Calculations on WMo3SeTe7 (P3m1) (-1.5% biaxial strain in the (0001) plane) with r2SCAN+rVV10 yield an energy relative to the unstrained cell of 5.940 meV/atom and a mean in-plane stress, positive in tension of -2.597 GPa. With PBE, we obtain for copper indium gallium selenide (Cu2InGaSe4) (I-4) (biaxial ε∥ = -1.5%, (001) plane) an energy relative to the unstrained cell of 2.394 meV/atom and a mean in-plane stress, positive in tension of -1.025 GPa. With PET-MAD-S 1.6+D3(BJ) (machine-learned potential), we obtain for Al3PAs2 (I-4m2) (+0.75% uniaxial strain parallel to [100]) an energy relative to the unstrained cell of 0.386 meV/atom and a uniaxial stress, positive in tension of 0.791 GPa. With PBE, we obtain for potassium platinum nickel hydride (K4PtNiH4) (P4/mmm) (-1% uniaxial strain parallel to [110]) an energy relative to the unstrained cell of 0.228 meV/atom and a uniaxial stress, positive in tension of -0.358 GPa. With MACE-MPA-0 (machine-learned potential), we obtain for lithium cobalt chloride (Li2CoCl4) (Cmmm) (biaxial ε∥ = -1.5%, (001) plane) an energy relative to the unstrained cell of 1.673 meV/atom and a mean in-plane stress, positive in tension of -0.938 GPa. With PBE+D3(BJ), we obtain for hafnium zirconium selenide (HfZrSe4) (P-3m1) (shear strain of +3.6% between the [1-100] and [11-20] directions) an energy relative to the unstrained cell of 4.627 meV/atom and a shear stress of 1.690 GPa. Calculations on Ga4PAsSb2 (Cm) (biaxial ε∥ = -1%, (001) plane) with MACE-MPA-0 (machine-learned potential) yield an energy relative to the unstrained cell of 1.556 meV/atom and a mean in-plane stress, positive in tension of -0.980 GPa. Calculations on LuLa4Sc3Si4 (C2/m) (+1% uniaxial strain along [001]) with PET-OMAD-S (machine-learned potential) yield an energy relative to the unstrained cell of 0.651 meV/atom and a uniaxial stress, positive in tension of 0.835 GPa.